Computed values

Rb2Pm2US6 [C2/m] / r2SCAN+rVV10 / U spin moment magnitude (with SOC, without 4f moments) 1.78 μB
Tl2TmNpSe4 [P2/m] / r2SCAN+rVV10 / Np spin moment magnitude (with SOC, without 4f moments) 3.55 μB